| compound | symmetry | system | theory | remark | result |
|---|---|---|---|---|---|
| Ru2CuAl3 | Cmmm | - | WC | doubtful: it includes the strain energy of another functional's geometry | formation energy -0.59 eV/atom |
| MgAg$_{2}$Te$_{2}$ | P$\bar{3}$m1, no. 164 | - | AM05 | - | lowest optical phonon at the zone centre (negative if imaginary) 65.62 cm⁻¹ |
| Cu$_{2}$Pb$_{3}$Se$_{2}$Te$_{3}$ | R3m, no. 160 | - | GGA-PBEsol | - | lowest optical phonon at the zone centre (negative if imaginary) -28.81 cm⁻¹ |
| CaGe$_{3}$S$_{4}$ | Pm, no. 6 | biaxially strained by +2.4% in the (010) plane, cell otherwise fixed | HSE | - | computed smallest direct gap 1.222 eV |
| HfGe | P6$_{3}$/mmc, no. 194 | - | r²SCAN | - | volume 19.7 Å³/atom |
| MgCdSn2Sb4 | I-4 | - | SevenNet-l3i5 (machine-learned potential) | - | shear modulus (Hill average) 8.91 GPa; Young's modulus (Hill average) 24.80 GPa; elastic constant C11 46.80 GPa; elastic constant C12 34.00 GPa; elastic constant C13 33.25 GPa; elastic constant C33 47.05 GPa |
| Pb$_{3}$MgSnTe$_{5}$ | R3m, no. 160 | - | HSE | - | computed smallest direct gap 0.876 eV |
| HfZr3Zn4 | Im-3m | - | r²SCAN | - | computed band gap 0.00 eV |
| In$_{2}$AlPTe$_{3}$ | Cm, no. 8 | - | PET-OMat-S (machine-learned potential) | - | formation energy -0.34 eV/atom |
| Mg$_{2}$CdO$_{3}$ | P$\bar{3}$m1, no. 164 | pressurized to 2 GPa | HSE | - | computed band gap 3.71 eV |
| ScCd2BiO6 | R3 | - | r2SCAN+D3(BJ)-ATM | - | lowest optical phonon at the zone centre (negative if imaginary) 93.91 cm⁻¹; mean electronic relative permittivity 5.037; long-wavelength refractive index (mean over directions) 2.244 |
| VGeO$_{4}$ | I$\bar{4}$, no. 82 | - | PET-OMat-S (machine-learned potential) | without LO-TO splitting | highest zone-center phonon 871 cm-1 |
| Cd$_{3}$Sc$_{3}$As$_{3}$SeS$_{2}$ | Cm, no. 8 | - | mBEEF | doubtful | hole mass (harmonic mean over directions) 1.847 m_e |
| CoIn$_{4}$ | Pm$\bar{3}$m, no. 221 | - | SOGGA | - | volume 23.4 Å³/atom |
| B$_{3}$N$_{2}$P | R32, no. 155 | - | rev-vdW-DF2 | - | lowest optical phonon at the zone centre (negative if imaginary) 26.25 cm⁻¹ |
| D022 VNi3 | I4/mmm | +1.5% biaxial strain in the (001) plane, other dimensions held | MEAM (force field) | - | energy relative to the unstrained cell 7.531 meV/atom; mean in-plane stress, positive in tension 6.439 GPa |